Simulation summary

crystal & case & functional & remark & result \\
\hline
TiN (100), bare & reaction [C4H7O2]* + Ru(tmm)(CO)3 → [C4H7O2]Ru(tmm)(CO)2* + CO (Ru(tmm)(CO)3 = tricarbonyl(trimethylenemethane)ruthenium) at a full inhibitor layer of butanoic acid (bound by nPrCOOH → C4H7O2* + ½ H2; 5.6 per nm²), 1.78 nm² cell & rev-vdW-DF2//r²SCAN+rVV10 & not checked against measurements; from a constrained structure, not a true saddle; its electronic state is in doubt & ΔE‡ (from the adsorbed state) 7.69 eV \\
pristine Cu(110) & reaction RuO4 → RuO3* + O*, 1.08 nm² cell & r²SCAN+rVV10 & this method missed its lab check on barriers & ΔE‡ (from the adsorbed state) 0.71 eV; transition-state energy referenced to the reactants at infinite separation -4.24 eV \\
β-Si3N4(0001) with 6.0 OH and 6.0 NH per nm², carrying the product of O-H* + Ru(acac)2(CO)2 → O-Ru(acac)(CO)2* + Hacac & reaction Ru(acac)(CO)2* + H2 → RuH(CO)2* + Hacac, 1.50 nm² cell & optB88-vdW//r²SCAN+rVV10 & not checked against measurements; the precursor's own reaction is doubtful; the slab has a lower form & ΔE‡ (from the adsorbed state) 0.80 eV; transition-state energy referenced to the reactants at infinite separation 0.47 eV; reaction energy to the adsorbed products, relative to the separated reactants -0.50 eV; ΔE$_{rxn}$ (separated reactants → separated products) 0.95 eV; byproduct desorption energy, E$_{des}$ 1.45 eV \\
NH$_{2}$-terminated α-cristobalite SiO$_{2}$(101) (4.9 NH$_{2}$/nm²) & reaction N-H* + RuCp2 → N-Ru(C5H5)* + CpH (RuCp2 = bis(cyclopentadienyl)ruthenium), 1.63 nm² cell & ωB97M-V//r²SCAN+rVV10 & r2SCAN+rVV10 missed its lab check on barriers; a higher saddle may lie on the way; the slab has a lower form; the surface is metastable, as it has a lower form & ΔE‡ (from the adsorbed state) 3.00 eV; transition-state energy referenced to the reactants at infinite separation 2.13 eV \\
amorphous WO$_{3}$ with 4.1 OH per nm² (a model of tungsten's native oxide) on which MoCl$_{5}$ has reacted with a surface O-H* to give O-MoCl$_{4}$* and HCl & reaction MoCl4* + H2 → MoHCl3* + HCl, 1.46 nm² cell & HSE06-D3(BJ)//r²SCAN+rVV10 & not checked against measurements; one patch of a glass that a learned potential made; the precursor's own reaction is doubtful & ΔE‡ (from the adsorbed state) 0.96 eV; transition-state energy referenced to the reactants at infinite separation 0.91 eV; reaction energy to the adsorbed products, relative to the separated reactants 0.69 eV; ΔE$_{rxn}$ (separated reactants → separated products) 0.72 eV; byproduct desorption energy, E$_{des}$ 0.03 eV \\
amorphous HfO$_{2}$ (6.7 OH per nm²) after chemisorption of Ru(C$_{6}$H$_{6}$)(chd) as O-Ru(C$_{6}$H$_{6}$)(chd·H)* at O-H* sites, with no ligand released & reaction Ru(C6H6)(chd·H)* + H2 → RuH(C6H6)* + chd·H2, 1.19 nm² cell & optB88-vdW//r²SCAN+rVV10 & not checked against measurements; a lower path may exist; one patch of a glass that a learned potential made; other bonds change too & ΔE‡ (from the adsorbed state) 0.81 eV; transition-state energy referenced to the reactants at infinite separation 0.65 eV \\
model ruthenium native oxide, disordered RuO$_{2}$ on Ru(0001), OH density 3.8 per nm² & reaction O-H* + CoCp2 → O-Co(C5H5)* + CpH (CoCp2 = bis(cyclopentadienyl)cobalt), 1.57 nm² cell & rev-vdW-DF2//r²SCAN+rVV10 & r2SCAN+rVV10 missed its lab check on barriers; crowded by its periodic images; its electronic state is in doubt; one patch of a glass that a learned potential made; the adsorbed molecule is an ion & ΔE‡ (from the adsorbed state) 2.12 eV \\
pristine Ru(10-10) & reaction Hf(NMe2)4 → Hf(NMe2)3* + NMe2* (Hf(NMe2)4 = tetrakis(dimethylamido)hafnium) at a full inhibitor layer of aniline (bound by aniline → C6H6N* + ½ H2; 3.3 per nm²), 0.92 nm² cell & optB88-vdW//r²SCAN+rVV10 & not checked against measurements; crowded by its periodic images; its electronic state is in doubt; r2SCAN+rVV10's magnetism here may be an artefact; the inhibitors move aside, over an unknown barrier & ΔE‡ (from the adsorbed state) 2.95 eV \\